Q: What does transition-state theory on rev-vdW-DF2//r2SCAN+rVV10 give for ZrCl4 adsorbed on a full inhibitor layer of aniline (bound by aniline → C6H6N* + ½ H2; 2.0 per nm²), less one molecule per cell, on clean W(110) surface (1.48 nm² supercell) (remark: not checked against measurements; with estimated vibrations)?
A: The Arrhenius desorption activation energy of the intact molecule at 250 °C is 3.34 eV, the log10 of the molecular desorption rate constant in s⁻¹ at 150 °C is -22.1, the log10 of the molecular desorption rate constant in s⁻¹ at 250 °C is -14.5 and the log10 of the molecular desorption rate constant in s⁻¹ at 350 °C is -9.3.

Task: estimate the transition-state theory on ωB97M-V//r2SCAN+rVV10 result for Hf(NO3)4 adsorbed on a full inhibitor layer of acetic acid (bound by AcOH + NH2* → C2H3O2* + NH3; 4.3 per nm²) on amorphous Si3N4 with 4.3 NH2 and 4.3 NH per 100 Å² of surface (1.16 nm² supercell) (remark: not checked against measurements; one patch of a glass that a learned potential made; the slab has a lower form; with estimated vibrations).
Answer: Arrhenius desorption activation energy of the intact molecule at 250 °C 1.30 eV, log10 of the molecular desorption rate constant in s⁻¹ at 150 °C 5.1, log10 of the molecular desorption rate constant in s⁻¹ at 250 °C 8.0 and log10 of the molecular desorption rate constant in s⁻¹ at 350 °C 10.0

Task: estimate the transition-state theory on r2SCAN+rVV10 result for HfCl4 adsorbed on a full inhibitor layer of CF3COOH (bound by CF3COOH + OH* → C2O2F3* + H2O; 3.4 per nm²) on amorphous SiO2 with 4.1 OH per 100 Å² of surface (1.45 nm² supercell) (remark: not checked against measurements; one patch of a glass that a learned potential made; the slab has a lower form; with estimated vibrations).
Answer: Arrhenius desorption activation energy of the intact molecule at 250 °C 0.73 eV, log10 of the attempt frequency for molecular desorption in s⁻¹ at 250 °C 17.9, log10 of the molecular desorption rate constant in s⁻¹ at 150 °C 9.1, log10 of the molecular desorption rate constant in s⁻¹ at 250 °C 10.8 and log10 of the molecular desorption rate constant in s⁻¹ at 350 °C 11.9

Task: estimate the transition-state theory on r2SCAN+rVV10 result for MoO2Br2 adsorbed on hydroxylated monoclinic ZrO2 (-111) surface with a bridging OH density of 4.5 nm⁻² (1.33 nm² supercell) (remark: not checked against measurements; includes a rearrangement of the surface; the adsorbed molecule has a nearly broken bond).
Answer: Arrhenius desorption activation energy of the intact molecule at 250 °C 2.59 eV, log10 of the attempt frequency for molecular desorption in s⁻¹ at 250 °C 18.1, log10 of the molecular desorption rate constant in s⁻¹ at 150 °C -12.7, log10 of the molecular desorption rate constant in s⁻¹ at 250 °C -6.8, log10 of the molecular desorption rate constant in s⁻¹ at 350 °C -2.8 and log10 of the molecular desorption rate constant in s⁻¹ at 450 °C 0.1